{"formula": "BaSr2Y2Cu2PtO10", "sg": "Cm", "xc": "the spin-polarised Bethe-Salpeter equation (on G0W0's levels from HSE06)", "lowest ligand-field (d→d) transition energy in the Bethe-Salpeter approach [eV]": 1.86}
{"formula": "VTiLi2O5", "sg": "P4/nmm", "xc": "the spin-polarised Bethe-Salpeter equation (on G0W0's levels from HSE06)", "lowest ligand-field (d→d) transition energy in the Bethe-Salpeter approach [eV]": 1.20}
{"formula": "V4CaO9", "sg": "P4/n", "xc": "the spin-polarised Bethe-Salpeter equation (on G0W0's levels from HSE06)", "lowest ligand-field (d→d) transition energy in the Bethe-Salpeter approach [eV]": 1.55}
{"formula": "Ni-lizardite (Ni3Si2O9H4)", "xc": "the spin-polarised Bethe-Salpeter equation (on G0W0's levels from HSE06)", "lowest ligand-field (d→d) transition energy in the Bethe-Salpeter approach [eV]": 0.62}